Calculated properties

Crystal, Symmetry, Case, Theory, Remark, Result
amorphous In-Zn oxide (In:Zn = 1:1), -, "O atom (of a hydroxyl; neighbours In at 2.20 Å (which has 4 O), In at 2.24 Å (6 O), In at 2.27 Å (5 O); H at 1.007 Å; 1.01 Å from the defect) at interstitial H (charge -1; as a hydroxyl; nearest metals Zn at 2.3 Å, In at 2.5 Å, In at 2.6 Å, In at 2.8 Å and In at 2.8 Å)", r²SCAN ΔSCF, "a learned potential made the glass; metals trap two of the electrons, and in HSE06 such forms are almost never as stable as charge +1; includes a lasting rearrangement of the glass; without the cell's charged background, about 0.2 eV higher per unit of positive charge", O 1s BE shift vs. mean O BE of the defect-free film 1.09 eV
low-density a-InGaZnO4 (ρ = 5.24 g/cm³), -, "O atom (neighbours Zn at 2.07 Å (which has 4 O), Zn at 2.07 Å (4 O), In at 2.09 Å (4 O), In at 2.21 Å (5 O); 2.73 Å from the defect) at an O vacancy (charge +2; the missing O was bonded to 2 In, 1 Ga and 1 Zn; nearest metals Zn at 1.9 Å, Ga at 2.0 Å, In at 2.3 Å, In at 3.1 Å and In at 3.6 Å)", HSE06 ΔSCF on r²SCAN geometries, "not checked against measurements; a learned potential made the glass; includes a lasting rearrangement of the glass; without the cell's charged background, about 0.2 eV higher per unit of positive charge", O 1s BE shift vs. mean O BE of the defect-free film -0.14 eV
ordered Hf0.5Zr0.5O2, "Pc, No. 7", "carbon-for-oxygen substitution (C_O), polar orthorhombic phase, Hf and Zr in alternate (001) planes, charge +2, on the O site with 2 Hf at 2.12 to 2.24 Å and 2 Zr at 2.15 to 2.26 Å, atom: O with 1 C at 1.50 Å, 2 Zr at 2.14 to 2.35 Å and 1 Hf at 2.26 Å, 1.5 Å from the defect", r²SCAN ΔSCF, such values missed their lab check, "O 1s BE shift referenced to the same crystallographic site in the pristine host 1.96 eV; O 1s core-level binding energy shift relative to the average over O sites in the perfect crystal 1.74 eV; O 1s BE shift due to initial-state effects, relative to the same lattice site in the pristine bulk 1.95 eV; final-state term of the O 1s CLS (referenced to the equivalent site in the defect-free bulk) 0.01 eV"
HfO2 on SiO2/Si(001), -, O atom (bonded to 3 Hf at 1.97 to 2.27 Å; 3.6 Å into the amorphous HfO2 from the SiO2/HfO2 interface nearest the channel's lower face) in a stack, PBEsol ΔSCF on HSE06 geometries, atoms' shifts narrowly missed their lab check; one small model of the interface; a final state kept from drawing electrons into an empty level; includes this model's interface dipole, "O 1s core-level shift relative to the mean binding energy inside the amorphous SiO2 on the channel's top face -1.29 eV; O 1s core-level shift in the initial-state approximation, relative to the average for atoms inside the amorphous SiO2 covering the top face of the channel 0.01 eV; core-hole relaxation part of the O 1s chemical shift with respect to the interior average of the amorphous SiO2 on the channel's upper surface -1.30 eV"
"hydroxylated α-cristobalite SiO2(101) (single silanols, 4.9 OH/nm²)", -, "O atom (in H3O3Si; bonded to O and Si) of the adsorbed product of the step O-SiH3* + O3 → O-SiH2(OOOH)* (earlier: SiH3(NiPr2) binds at O-H and loses NiPr2 as HNiPr2), coverage 0.61 × 10¹⁴ cm⁻²", PBEsol ΔSCF on r²SCAN+rVV10 geometries, not checked against measurements; the product may have lower forms, O 1s core-electron binding energy shift (ΔCEBE) relative to O bound to O in an isolated O3 molecule -2.96 eV
orthorhombic Hf0.5Zr0.5O2(100) film on an amorphous SiO2 substrate, -, "O atom (bonded to 1 Si at 1.69 Å, 1 Zr at 2.20 Å and 1 Hf at 2.48 Å; 2.0 Å from the defect's centre; 0.1 Å into the amorphous SiO2 from the interface) at an O vacancy (charge +2; 1.8 Å into the orthorhombic Hf0.5Zr0.5O2 from the interface) in a stack", r²SCAN ΔSCF on HSE06 geometries, atoms' shifts narrowly missed their lab check; one small model of the interface; the alloy is an ordered stand-in, change in the same atom's O 1s binding energy on introducing the defect 1.38 eV
amorphous indium gallium zinc oxide with an atomic ratio of In:Ga:Zn = 2:2:1, -, "O atom (neighbours Zn at 1.89 Å (which has 4 O), In at 2.05 Å (6 O), In at 2.12 Å (6 O)), defect-free, melt-quenched sample 3", LAK ΔSCF on r²SCAN geometries, not checked against measurements; a learned potential made the glass, O 1s BE shift vs. mean O BE of the defect-free film -0.85 eV
(-111)-oriented monoclinic ZrO2 after surface hydroxylation (4.5 × 10¹⁴ OH/cm² in bridging sites), -, "O atom (bonded to H and C, and to Zr of the surface; donating an H bond to O) of intact adsorbed EtOH, coverage 0.75 × 10¹⁴ cm⁻²", PBEsol ΔSCF on r²SCAN+rVV10 geometries, not checked against measurements; a bond of the surface opens, core-level O 1s binding-energy shift (relative to O bonded to H and C in gaseous EtOH) -1.59 eV
a-In2O3, -, "O atom (of a hydroxyl; neighbours In at 2.14 Å (which has 6 O), In at 2.17 Å (6 O), In at 2.20 Å (5 O); H at 1.044 Å; 1.04 Å from the defect) at interstitial H (charge +1; as a hydroxyl; nearest metals In at 2.5 Å, In at 2.6 Å, In at 2.7 Å, In at 2.7 Å and In at 2.7 Å)", HSE06 ΔSCF on r²SCAN geometries, "a learned potential made the glass; without the cell's charged background, about 0.2 eV higher per unit of positive charge", O 1s BE shift vs. mean O BE of the defect-free film 1.02 eV
layer of SiO2 on top of Si3N4, -, O atom (bonded to 2 Si at 1.61 Å with an angle of 143°; 5.2 Å into the amorphous SiO2 from the interface) in a stack, HSE06 ΔSCF, atoms' shifts narrowly missed their lab check; one small model of the interface, O 1s chemical shift from the average binding energy in the bulk-like region of the amorphous SiO2 -0.10 eV
"hydroxylated monoclinic HfO2(-111) surface (2.3 terminal OH/nm², 2.3 bridging OH/nm²)", -, "O atom (in C8H8O2Ru; bonded to C) of the adsorbed product of the step Ru(chd)(CO)3 → Ru(chd)(CO)2* + CO (chd = 1,3-cyclohexadiene), coverage 0.76 × 10¹⁴ cm⁻²", r²SCAN ΔSCF on r²SCAN+rVV10 geometries, not checked against measurements; the product may have lower forms, core-level O 1s binding-energy shift (relative to O bonded to C in gaseous Ru(chd)(CO)3) -1.05 eV; initial-state part of the O 1s shift (relative to O bonded to C in gaseous Ru(chd)(CO)3) -0.15 eV; final-state (screening) part of the O 1s shift (relative to O bonded to C in gaseous Ru(chd)(CO)3) -0.90 eV
SiO2-covered 4H-SiC(11-20), -, O atom (bonded to 2 Si at 1.65 to 1.68 Å with an angle of 121°; 4.9 Å from the defect's centre; 0.7 Å into the amorphous SiO2 from the interface) at an O vacancy (charge 0; 0.6 Å into the amorphous SiO2 from the interface) in a stack, r²SCAN ΔSCF on HSE06 geometries, atoms' shifts narrowly missed their lab check; one small model of the interface, change in the same atom's O 1s binding energy on introducing the defect 0.00 eV
Ti3AlC(001)/a-HfO2/Ti3AlC(001) stack, -, O atom (bonded to 4 Hf at 2.09 to 2.55 Å and 1 Ti at 2.42 Å; 2.4 Å into the amorphous HfO2 from the electrode's outer plane) in a stack, r²SCAN ΔSCF, atoms' shifts narrowly missed their lab check; one small model of the interface; the stack's own moments are left out; the shift's zero is unsure by a few tenths of an eV, O 1s CLS vs. mean BE in a-HfO2 at 3–5.5 Å from the metal 0.75 eV
SiO2 on Si(001) under 1.5% biaxial tension, -, O atom (bonded to 2 Si at 1.61 to 1.62 Å with an angle of 157°; 4.6 Å into the amorphous SiO2 from the interface) in a stack, HSE06 ΔSCF, atoms' shifts narrowly missed their lab check; one small model of the interface, O 1s chemical shift from the average binding energy in the bulk-like region of the amorphous SiO2 0.12 eV
amorphous indium gallium zinc oxide with an atomic ratio of In:Ga:Zn = 3:2:1, -, "O atom (neighbours In at 2.13 Å (which has 5 O), Zn at 2.15 Å (4 O), In at 2.17 Å (5 O), In at 2.18 Å (5 O); 2.94 Å from the defect) at an O vacancy holding one H (charge -1; as H on metal; the missing O was bonded to 3 In and 1 Ga; nearest metals Ga at 2.0 Å, In at 2.3 Å, In at 2.3 Å, In at 2.8 Å and Zn at 3.5 Å)", HSE06 ΔSCF on r²SCAN geometries, "not checked against measurements; a learned potential made the glass; it may ionize in a larger cell; metals trap two of the electrons, and in HSE06 such forms are almost never as stable as charge +1; includes a lasting rearrangement of the glass; without the cell's charged background, about 0.2 eV higher per unit of positive charge", O 1s BE shift vs. mean O BE of the defect-free film 0.21 eV
HfO2/GaN(0001) interface, -, O atom (bonded to 4 Hf at 2.07 to 2.28 Å; 4.8 Å into the amorphous HfO2 from the interface at the Ga face (0001) of GaN) in a stack, HSE06 ΔSCF, atoms' shifts narrowly missed their lab check; one small model of the interface, O 1s chemical shift from the average binding energy in the bulk-like region of the amorphous HfO2 0.17 eV
amorphous HfO2 layer between (001)-oriented TiN electrodes with an additional 5.2 oxygen atoms per square nanometre, -, O atom (bonded to 2 Hf at 1.96 to 1.97 Å with an angle of 132°; 0.8 Å from the defect's centre; 2.8 Å into the amorphous HfO2 from the electrode's outer plane) at an O vacancy (2.1 Å into the amorphous HfO2 from the electrode's outer plane) in a stack, LAK ΔSCF on r²SCAN geometries, "atoms' shifts narrowly missed their lab check; one small model of the interface; the stack has a lower, rebuilt form; includes a wider rearrangement of the stack; atoms move off their sites; the shift's zero is unsure by a few tenths of an eV", O 1s core-level shift (CLS) referenced to the average binding energy 3 to 5.5 Å from the metal in amorphous HfO2 with the defect absent -0.24 eV
amorphous indium gallium zinc oxide with an atomic ratio of In:Ga:Zn = 1:1:2, -, hydroxyl's O at interstitial H (charge +1), LAK ΔSCF on r²SCAN geometries, "a learned potential made the glass; without the cell's charged background, about 0.2 eV higher per unit of positive charge; some sites include a lasting rearrangement of the glass", "mean shift in O 1s core-electron binding energy (ΔCEBE) across 23 sites, measured from the oxygen average in the defect-free film 1.74 eV; Eb(O 1s, lowest of 23 sites) − Eb(O 1s, defect-free film mean) 0.96 eV; ΔBE(O 1s) relative to the O mean in the defect-free film (max of 23 sites) 2.43 eV; O 1s XPS binding energy shift from the oxygen average of the defect-free film, mean of the 4 sites coordinated to 1 Ga and 1 Zn 1.94 eV; O 1s XPS binding energy shift from the oxygen average of the defect-free film, mean of the 5 sites coordinated to 2 In and 1 Zn 1.63 eV; O 1s XPS binding energy shift from the oxygen average of the defect-free film, mean of the 6 sites coordinated to 1 In and 2 Zn 1.75 eV"
amorphous ZrO2 on amorphous Al2O3, -, O atom (bonded to 2 Al at 1.69 to 1.73 Å with an angle of 153°; 5.3 Å into the amorphous Al2O3 from the interface) in a stack, r²SCAN ΔSCF on HSE06 geometries, atoms' shifts narrowly missed their lab check; one small model of the interface; includes this model's interface dipole, O 1s chemical shift from the average binding energy in the bulk-like region of the amorphous ZrO2 -0.07 eV
amorphous indium gallium zinc oxide with an atomic ratio of In:Ga:Zn = 1:2:1, -, "O atom (of a hydroxyl; neighbours Ga at 2.03 Å (which has 5 O), Ga at 2.05 Å (5 O), Zn at 2.22 Å (5 O); H at 0.981 Å; 0.98 Å from the defect) at interstitial H (charge +1; as a hydroxyl; nearest metals Ga at 2.4 Å, Ga at 2.4 Å, Zn at 2.4 Å, Ga at 2.7 Å and Zn at 2.9 Å)", LAK ΔSCF on r²SCAN geometries, "a learned potential made the glass; without the cell's charged background, about 0.2 eV higher per unit of positive charge", O 1s BE shift vs. mean O BE of the defect-free film 1.10 eV
amorphous Ga2O3, -, "O atom (of a hydroxyl; neighbours Ga at 1.87 Å (which has 4 O), Ga at 1.95 Å (5 O); H at 1.002 Å; 1.0 Å from the defect) at interstitial H (charge +1; as a hydroxyl; nearest metals Ga at 2.4 Å, Ga at 2.4 Å, Ga at 2.7 Å, Ga at 2.7 Å and Ga at 2.7 Å)", r²SCAN ΔSCF, "a learned potential made the glass; without the cell's charged background, about 0.2 eV higher per unit of positive charge", O 1s BE shift vs. mean O BE of the defect-free film 1.01 eV
amorphous In-Ga-Zn oxide (In:Ga:Zn = 5:1:6), -, "O atom (neighbours Zn at 1.91 Å (which has 3 O), Zn at 1.97 Å (4 O), Zn at 2.03 Å (4 O), Zn at 2.07 Å (4 O); 2.57 Å from the defect) at an O vacancy holding one H (charge -1; as H on metal; the missing O was bonded to 1 In, 1 Ga and 2 Zn; nearest metals Zn at 2.0 Å, In at 2.1 Å, Zn at 2.3 Å, Ga at 2.4 Å and Zn at 2.9 Å)", r²SCAN ΔSCF, "not checked against measurements; a learned potential made the glass; it may ionize in a larger cell; metals trap two of the electrons, and in HSE06 such forms are almost never as stable as charge +1; without the cell's charged background, about 0.2 eV higher per unit of positive charge", O 1s BE shift vs. mean O BE of the defect-free film 0.55 eV
amorphous InGaZnO4 capped with amorphous SiO2, -, "O atom (bonded to 1 Si at 1.61 Å, 1 In at 2.02 Å and 1 Zn at 2.30 Å; 2.6 Å from the defect's centre; 0.5 Å into the amorphous SiO2 from the interface) at an O vacancy with added F (charge +1; 2.1 Å into the amorphous SiO2 from the interface) in a stack", HSE06 ΔSCF, atoms' shifts narrowly missed their lab check; one small model of the interface; includes a wider rearrangement of the stack; atoms move off their sites; includes this model's interface dipole, ΔEB(O 1s) referenced to the average line position inside the a-InGaZnO4 layer without the defect 0.91 eV
amorphous indium gallium zinc oxide with an atomic ratio of In:Ga:Zn = 4:2:3, -, "O atom (of a hydroxyl; neighbours Zn at 1.98 Å (which has 5 O), In at 2.23 Å (5 O), In at 2.38 Å (6 O); H at 0.973 Å; 0.97 Å from the defect) at interstitial H (charge -1; as a hydroxyl; nearest metals Zn at 2.4 Å, In at 2.6 Å, In at 2.6 Å, In at 3.0 Å and In at 3.0 Å)", r²SCAN ΔSCF, "a learned potential made the glass; it may ionize in a larger cell; metals trap two of the electrons, and in HSE06 such forms are almost never as stable as charge +1; includes a lasting rearrangement of the glass; without the cell's charged background, about 0.2 eV higher per unit of positive charge", O 1s BE shift vs. mean O BE of the defect-free film 1.25 eV